When Bi1 La1 Li2 S4 (P2/m, monoclinic) is calculated with PET-MAD-S 1.6+D3(BJ) (machine-learned potential), the incompressibility is 49 GPa.
When ordered BaGa₂Se₁.₅S₀.₅Te₂ (Pm, monoclinic) is calculated with DFT (PBEsol), the incompressibility is 27 GPa.
When ordered W₀.₅Mo₀.₅Pd₂ (P4/mmm, tetragonal) is calculated with PET-OMAD-S (machine-learned potential), the incompressibility is 221 GPa.
We ran PET-OMat-S (machine-learned potential) on ordered Ca₂Pd₂Zn₀.₅Hg₀.₅ (C2/m, monoclinic) and found that its incompressibility is 60 GPa.
We ran SevenNet-l3i5 (machine-learned potential) on CaCd4Se4Te (Cm) and found that its incompressibility is 54 GPa.
When Al6 Ta1 Ti4 W1 (C2/m, monoclinic) is calculated with MACE-MPA-0 (machine-learned potential), the incompressibility is 152 GPa.
When Zr2S2SeTe (P3m1) is calculated with rVV10, the incompressibility is 34 GPa.
We ran PET-OMat-S (machine-learned potential) on Mn1 Nb1 O7 Sc2 (Cm, monoclinic) and found that its incompressibility is 107 GPa.
When B7AlN4P4 (P3m1) is calculated with DFT (PBEsol), the incompressibility is 202 GPa.
When FrScSe2 (P63/mmc) is calculated with PET-MAD-S 1.6 (machine-learned potential), the incompressibility is 40 GPa.
When Cs4BeSb2 (R-3m) is calculated with PET-OMat-S (machine-learned potential), the incompressibility is 10 GPa.
When Pb3 Se6 Sn2 (C2, monoclinic) is calculated with PET-MAD-S 1.6 (machine-learned potential), the incompressibility is 28 GPa.